Calculated properties

DFT (r2SCAN) predicts that the Pb-Sn compound PbSn7 (space group P-43m) has a ΔH_f of 0.04 eV per atom.
r2SCAN, at 300 K with vibrations gives rock-salt hafnium carbide a mean atomic volume at T = 300 K (r²SCAN, lattice vibrations included) of 12.59 Å^3/atom.
DFT (r2SCAN) gives strontium gold silicide (Sr2Au3Si) (space group Pmm2) a net spin moment of 0.00 μ_B/atom.
r2SCAN+rVV10 gives LaWBO6 (space group P21) a shear modulus of 41 GPa and an E of 110 GPa.